Simulation summary

dissociative ionization of gaseous ZnCl(O2CH) by electron impact to give ZnCl, rearranged O2CH⁺ and 2 outgoing electrons; CCSD(T)//ωB97X-D3(BJ) (remark: not checked against measurements); reaction threshold energy from thermochemistry at 0 K: 12.16 eV
the gas-phase dissociative ionization e⁻ + Mg(NHMe)2 → Mg(NHMe) + NHMe⁺ (rearranged) + 2 e⁻; r2SCAN-D4//ωB97X-D3(BJ) (remark: not checked against measurements); reaction threshold energy from thermochemistry at 0 K: 9.06 eV
the gas-phase ion-pair formation e⁻ + SiEtF3 → SiEtF2⁺ + F⁻ + e⁻; B2GP-PLYP-D3(BJ)//ωB97X-D3(BJ) (remark: not checked against measurements); reaction threshold energy from thermochemistry at 0 K: 11.10 eV
gas-phase dissociative ionization e⁻ + TaF4(OiPr) → TaF4 + OiPr⁺ (rearranged) + 2 e⁻; B2GP-PLYP-D3(BJ)//ωB97X-D3(BJ) (remark: not checked against measurements); reaction threshold energy from thermochemistry at 0 K: 10.51 eV
the gas-phase ion-pair formation e⁻ + Rh(MeCp) → Rh⁺ + MeCp⁻ + e⁻; B2GP-PLYP-D3(BJ)//ωB97X-D3(BJ) (remark: not checked against measurements; an atom's spin-orbit lowering may be too small); reaction threshold energy from thermochemistry at 0 K: 8.89 eV
gas-phase DEA pathway of GeCl(NH2)3 with GeCl(NH2)2⁻ as the ionic fragment and NH2 as the neutral fragment; B2GP-PLYP-D3(BJ)//ωB97X-D3(BJ) (remark: not checked against measurements); reaction threshold energy from thermochemistry at 0 K: 1.29 eV
reaction GeCl3(g) + e⁻ → GeCl2(g) + Cl⁻(g); B2GP-PLYP-D3(BJ)//ωB97X-D3(BJ) (remark: not checked against measurements); reaction threshold energy from thermochemistry at 0 K: -1.60 eV
F⁻ + ReF5⁺ ion-pair channel of gas-phase ReF6 under electron impact; B2GP-PLYP-D3(BJ)//ωB97X-D3(BJ) (remark: not checked against measurements); reaction threshold energy from thermochemistry at 0 K: 10.83 eV
gas-phase dissociative ionization e⁻ + Si(NHMe) → Si + NHMe⁺ (rearranged) + 2 e⁻; ωB97M-V//ωB97X-D3(BJ) (remark: not checked against measurements); reaction threshold energy from thermochemistry at 0 K: 10.13 eV
ionizing electron–Ta(NH2)3 collision producing Ta(NH2)2 + NH2⁺ + 2e in the gas phase; PBE0-D3(BJ)//ωB97X-D3(BJ) (remark: not checked against measurements); reaction threshold energy from thermochemistry at 0 K: 15.31 eV
gas-phase dissociative electron attachment e⁻ + 2-C4F6 → CF3CCCF2⁻ + F, parent molecule: hexafluoro-2-butyne; CCSD(T)//ωB97X-D3(BJ) (remark: not checked against measurements); reaction threshold energy from thermochemistry at 0 K: 2.74 eV
F⁻ + Al(OH)⁺ ion-pair channel of gas-phase AlF(OH) under electron impact; B2GP-PLYP-D3(BJ)//ωB97X-D3(BJ) (remark: not checked against measurements); reaction threshold energy from thermochemistry at 0 K: 10.15 eV
the gas-phase dissociative ionization e⁻ + CoF2Cl → CoFCl + F⁺ + 2 e⁻; r2SCAN-D4//ωB97X-D3(BJ) (remark: not checked against measurements); reaction threshold energy from thermochemistry at 0 K: 21.23 eV
ionizing electron–HfCl2(OH) collision in the gas phase that yields the HfCl2 cation, a neutral OH fragment and 2 free electrons; CCSD(T)//ωB97X-D3(BJ) (remark: not checked against measurements); reaction threshold energy from thermochemistry at 0 K: 13.27 eV
gas-phase reaction e + CoCl2Br → CoClBr + Cl⁺ + 2e; B2GP-PLYP-D3(BJ)//ωB97X-D3(BJ) (remark: not checked against measurements); reaction threshold energy from thermochemistry at 0 K: 14.60 eV
Cl⁻ + Si(CF3)Cl⁺ ion-pair channel of gas-phase Si(CF3)Cl2 under electron impact; ωB97M-V//ωB97X-D3(BJ) (remark: not checked against measurements); reaction threshold energy from thermochemistry at 0 K: 9.04 eV
gas-phase electron-impact dissociative ionization e + WO2Cl → WOCl⁺ + O + 2e; ωB97M-V//ωB97X-D3(BJ) (remark: not checked against measurements); reaction threshold energy from thermochemistry at 0 K: 15.52 eV
gas-phase ion-pair formation e⁻ + dmae → (CH3)2NCH2CHO⁺ + H⁻ + e⁻, parent molecule: 2-dimethylaminoethoxyl radical; B2GP-PLYP-D3(BJ)//ωB97X-D3(BJ) (remark: not checked against measurements); reaction threshold energy from thermochemistry at 0 K: 7.96 eV
gas-phase reaction e + TiHF3 → TiF3 + H⁺ + 2e; B2GP-PLYP-D3(BJ)//ωB97X-D3(BJ) (remark: not checked against measurements); reaction threshold energy from thermochemistry at 0 K: 15.88 eV
gas-phase dissociative electron attachment e⁻ + Si(vinyl)Cl2 → SiCl2 + C2H3⁻; B2GP-PLYP-D3(BJ)//ωB97X-D3(BJ) (remark: not checked against measurements); reaction threshold energy from thermochemistry at 0 K: 1.83 eV
the gas-phase dissociative electron attachment e⁻ + ZnH(OSiMe3) → Zn(OSiMe3) + H⁻; r2SCAN-D4//ωB97X-D3(BJ) (remark: not checked against measurements); reaction threshold energy from thermochemistry at 0 K: 2.75 eV
reaction LaFCl2(g) + e⁻ → LaFCl(g) + Cl⁻(g); r2SCAN-D4//ωB97X-D3(BJ) (remark: not checked against measurements); reaction threshold energy from thermochemistry at 0 K: 1.71 eV
gas-phase dissociative ionization e⁻ + MoCl4(PMe3) → MoCl4⁺ + PMe3 + 2 e⁻; PBE0-D3(BJ)//ωB97X-D3(BJ) (remark: not checked against measurements); reaction threshold energy from thermochemistry at 0 K: 10.33 eV
gas-phase dissociative ionization e⁻ + Mg(OH)(OMe) → Mg(OMe)⁺ + OH + 2 e⁻; r2SCAN-D4//ωB97X-D3(BJ) (remark: not checked against measurements); reaction threshold energy from thermochemistry at 0 K: 11.88 eV